First-principles data

According to r²SCAN, Rb₃AmP₂O₈ (P3̄m1, No. 164) has a magnetization M of 0.00 μB per atom. At the r²SCAN level, Na4CuPu3S8 (R-3m) shows a magnetization M of 0.81 μB per atom. According to r²SCAN+U, MoLaCa₂O₆ (P2₁/c, No. 14) has a magnetization M of 0.10 μB per atom. According to r²SCAN, V2Pd8Sb (C2/m) has a magnetization M of 0.00 μB per atom. According to r²SCAN+U, VAlMg₃₀O₃₂ (P4/mmm, No. 123) has a magnetization M of 0.00 μB per atom. At the r²SCAN level, ZnCrPa2O8 (C2/m) shows a magnetization M of 0.00 μB per atom. According to r²SCAN, IrCo₂Y₅ (I4/mcm, No. 140) has a magnetization M of 0.00 μB per atom. At the r²SCAN+U+rVV10 level, Sn₅MnBr₁₂ (C2/m, No. 12) shows a magnetization M of 0.28 μB per atom. According to r²SCAN, GaMg₂Y₃ (P3̄m1, No. 164) has a magnetization M of 0.00 μB per atom. According to r²SCAN+U, WMg₂CuO₆ (P1, No. 1) has a magnetization M of 0.00 μB per atom. At the r²SCAN level, Ni₉Fe₂Ti (P4/mmm, No. 123) shows a magnetization M of 0.90 μB per atom. According to r²SCAN, CoNbSc (C2/m, No. 12) has a magnetization M of 0.00 μB per atom. At the r²SCAN+U level, TlSr2CoO5 (Cmc21) shows a magnetization M of 0.00 μB per atom. At the r²SCAN level, Ru₂Sb₂O₇ (Fd3̄m, No. 227) shows a magnetization M of 0.00 μB per atom. According to r²SCAN+rVV10, AuIrBa₄ (C2/c, No. 15) has a magnetization M of 0.08 μB per atom. According to r²SCAN, Fe₄NbZr₃ (P4/mmm, No. 123) has a magnetization M of 0.00 μB per atom. At the r²SCAN level, PtV₃Zr₂ (P6₃/mmc, No. 194) shows a magnetization M of 0.00 μB per atom. At the r²SCAN level, Al₃Pd₂Ti₃ (Pmmm, No. 47) shows a magnetization M of 0.00 μB per atom. According to r²SCAN+rVV10, K2YPuSe4 (P2/m) has a magnetization M of 0.62 μB per atom. According to r²SCAN, SnTi₃H (Pm3̄m, No. 221) has a magnetization M of 0.00 μB per atom. At the r²SCAN+U level, Rb2Pu3AsO12 (P-1) shows a magnetization M of 0.39 μB per atom. According to r²SCAN, Pt₂CeCaAs₂ (P3̄m1, No. 164) has a magnetization M of 0.13 μB per atom. According to r²SCAN+rVV10, C₁₁H₆ClMnO₄S (P1̄, No. 2) has a magnetization M of 0.00 μB per atom. At the r²SCAN level, WPt12Sn3 (P4/mmm) shows a magnetization M of 0.06 μB per atom.